Computed values

## TaCo4Au (F-43m), spins ferromagnetic
HSE06 results
near-Fermi-level density of states (DOS, window half-width ≈ 0.2 eV): 0.506 states/eV per atom
DOS spin polarization near E_F: -41.70 %
maximum site-projected spin moment: 1.946 Bohr magnetons

## Ni2Co2PtAl5 (C2/m)
GGA-PBEsol results
near-Fermi-level density of states (DOS, window half-width ≈ 0.2 eV): 0.584 states/eV per atom

## Li2Pt3Ti (Cmmm)
LDA results
near-Fermi-level density of states (DOS, window half-width ≈ 0.2 eV): 0.300 states/eV per atom

## MoRu3 (Pmm2)
HSE06 results
near-Fermi-level density of states (DOS, window half-width ≈ 0.2 eV): 0.635 states/eV per atom
average Fermi velocity: 6.347 10⁵ m/s

## MoS4Ti (P-6m2)
r²SCAN results
near-Fermi-level density of states (DOS, window half-width ≈ 0.2 eV): 0.274 states/eV per atom

## Au4Zr (I4/m), +2% isotropic strain within the (001) plane
r²SCAN results
near-Fermi-level density of states (DOS, window half-width ≈ 0.2 eV): 0.335 states/eV per atom
strain energy: 3.971 meV/atom
mean in-plane stress σ_∥ (positive = tensile): 1.518 GPa

## Nb6CuAsP (P-6), +2.4% biaxial strain in the (0001) plane
r²SCAN results
near-Fermi-level density of states (DOS, window half-width ≈ 0.2 eV): 0.818 states/eV per atom
strain energy: 13.50 meV/atom
mean in-plane stress σ_∥ (positive = tensile): 5.590 GPa

## Sr (Im-3m), -0.75% biaxial strain in the (111) plane
WC results
near-Fermi-level density of states (DOS, window half-width ≈ 0.2 eV): 1.336 states/eV per atom
average Fermi velocity: 2.595 10⁵ m/s

## HfIr6Sn (P4/mmm)
GGA-PBEsol results
near-Fermi-level density of states (DOS, window half-width ≈ 0.2 eV): 0.765 states/eV per atom

## AlC2PbTi4 (P-6m2)
GGA-PBEsol results
near-Fermi-level density of states (DOS, window half-width ≈ 0.2 eV): 0.346 states/eV per atom

## CdInN (P4/nmm)
r2SCAN+rVV10 results
near-Fermi-level density of states (DOS, window half-width ≈ 0.2 eV): 0.129 states/eV per atom

## Ag3Sn (P63/mmc), +1.6% biaxial strain in the (10-10) plane
HSE06 results
remark: doubtful
near-Fermi-level density of states (DOS, window half-width ≈ 0.2 eV): 0.181 states/eV per atom

## Cu3NiPt2 (C2/m)
TASK results
near-Fermi-level density of states (DOS, window half-width ≈ 0.2 eV): 0.498 states/eV per atom

## chromium gallium carbide MAX phase (P63/mmc), under uniaxial strain of +2% in the [0001] direction
r²SCAN results
near-Fermi-level density of states (DOS, window half-width ≈ 0.2 eV): 0.722 states/eV per atom
strain energy: 3.771 meV/atom
uniaxial stress (+ tensile, − compressive): 5.612 GPa

## D022 vanadium trialuminide, +2% isotropic strain within the (110) plane
GGA-PBEsol results
near-Fermi-level density of states (DOS, window half-width ≈ 0.2 eV): 0.262 states/eV per atom
average Fermi velocity: 1.981 10⁵ m/s
strain energy: 11.21 meV/atom
mean in-plane stress σ_∥ (positive = tensile): 6.028 GPa

## AuCu3 (I4/mmm), +3% uniaxial strain along [001]
HLE17 results
near-Fermi-level density of states (DOS, window half-width ≈ 0.2 eV): 0.251 states/eV per atom
average Fermi velocity: 12.34 10⁵ m/s

## Ag9Cu (P4/m)
AM05 results
near-Fermi-level density of states (DOS, window half-width ≈ 0.2 eV): 0.264 states/eV per atom

## B4Cr2GaV (Pmmm)
LDA results
near-Fermi-level density of states (DOS, window half-width ≈ 0.2 eV): 0.480 states/eV per atom

## RhV7 (I4/mmm)
LDA (VWN) results
near-Fermi-level density of states (DOS, window half-width ≈ 0.2 eV): 0.869 states/eV per atom

## Hf3NiO (Cmcm), on the lattice of Hf3NiN
GGA-PBEsol results
near-Fermi-level density of states (DOS, window half-width ≈ 0.2 eV): 0.665 states/eV per atom
arithmetic mean of the Voigt and Reuss shear moduli: 84.98 GPa
E_VRH: 220.0 GPa
polycrystalline Poisson's ratio ν (Hill average): 0.294
polycrystalline longitudinal sound velocity: 4.672 km/s
speed of sound (shear waves, polycrystal): 2.521 km/s

## NiReS4 (Cmmm)
MGGAC results
near-Fermi-level density of states (DOS, window half-width ≈ 0.2 eV): 0.573 states/eV per atom

## IrCo3Ag (R3m)
LDA results
near-Fermi-level density of states (DOS, window half-width ≈ 0.2 eV): 1.304 states/eV per atom
DOS spin polarization near E_F: -28.36 %
maximum site-projected spin moment: 1.604 Bohr magnetons

## S3Sn2Te (P3m1), under uniaxial strain of +3% in the [1-100] direction
rev-vdW-DF2 results
near-Fermi-level density of states (DOS, window half-width ≈ 0.2 eV): 0.258 states/eV per atom
strain energy: 3.900 meV/atom
uniaxial stress (+ tensile, − compressive): 1.658 GPa

## A15 AuV3, uniaxially strained by +2% along [110], zero transverse strain
MS-B86bl results
near-Fermi-level density of states (DOS, window half-width ≈ 0.2 eV): 1.625 states/eV per atom

## C2Ge3Pb5 (R3m)
GAM results
near-Fermi-level density of states (DOS, window half-width ≈ 0.2 eV): 0.233 states/eV per atom

## GeHfTa (I4/mmm)
LDA (VWN) results
near-Fermi-level density of states (DOS, window half-width ≈ 0.2 eV): 0.474 states/eV per atom

## Au3Sr (R-3m)
HSE06 results
near-Fermi-level density of states (DOS, window half-width ≈ 0.2 eV): 0.275 states/eV per atom
average Fermi velocity: 9.077 10⁵ m/s

## Ta5Mn3 (P4/mmm), +2.25% uniaxial strain along [001]
r²SCAN results
near-Fermi-level density of states (DOS, window half-width ≈ 0.2 eV): 0.321 states/eV per atom
strain energy: 7.330 meV/atom
uniaxial stress (+ tensile, − compressive): 6.714 GPa

## Ni2Sc (Fd-3m), P = 5 GPa
LDA results
near-Fermi-level density of states (DOS, window half-width ≈ 0.2 eV): 0.640 states/eV per atom

## TiCu7 (Fm-3m)
GGA-PBEsol results
near-Fermi-level density of states (DOS, window half-width ≈ 0.2 eV): 0.721 states/eV per atom
DOS spin polarization near E_F: 52.01 %
maximum site-projected spin moment: 0.404 Bohr magnetons

## Ag3Rh5 (Pmm2), same cell size and shape as Co5Ag3
OFR2 results
near-Fermi-level density of states (DOS, window half-width ≈ 0.2 eV): 1.214 states/eV per atom

## Ba2Se4Tc (I4/mmm), +1.2% isotropic strain within the (100) plane
vdW-DF-cx results
near-Fermi-level density of states (DOS, window half-width ≈ 0.2 eV): 0.630 states/eV per atom